Simulation summary

CuTe, Se-for-Te substitution in a sheet, 1 in 16 by r2SCAN+D4 => average DOS within approximately ±0.4 eV of the Fermi level 0.356 states/eV per atom